Q: What does r²SCAN+rVV10 give for Li3SbS4 (Pmn21)?
A: The modulus of rigidity is 14 GPa and the E-modulus is 36 GPa.

Task: estimate the r²SCAN+rVV10 result for GaHgSbTe (R3m).
Answer: mean linear thermal expansion coefficient at room temperature within the full quasi-harmonic approximation (r2SCAN) 6.1 ppm/K and r²SCAN fraction of the positive part of CTE(300 K) compensated by modes with γi < 0 35 %

Q: What does DFT (r2SCAN) give for AlPdSc2 (Fm-3m)?
A: The heat of formation is -0.65 eV per atom.

Task: estimate the DFT-LDA result for Al4Ru3Li (Pmmm).
Answer: mass density 6.67 g/cm3, E_hull (compound itself excluded from the hull) 15 meV/atom and N(EF) 0.38 per eV per atom

Task: estimate the DFT (r2SCAN) result for the CsCl-type AlRu(210) surface.
Answer: vacuum work function 4.33 eV

Q: What does DFT (r2SCAN) give for the (001) surface of Ba2Zn(PO4)2 (C2/m)?
A: The E_surf is 0.38 J m-2.

Q: What does DFT (r2SCAN) give for SnMgP2 (I-42d)?
A: The electron effective mass in the lightest direction is 0.19 m_0, the largest principal value of the conduction-band effective mass tensor is 0.19 m_0, the energy of the next band above the CBM at the same k-point, relative to the CBM is 0.21 eV, the minimum CB to CB+1 separation ΔE_min around the CBM is 0.15 eV, the absolute CBM offset between spin channels is 0.00 eV and the lowest hole effective mass in any crystal direction is 0.56 m_0.

Task: estimate the HSEsol result for Tl7CuSn8P8S32 (P1).
Answer: net magnetization 0.00 μB/atom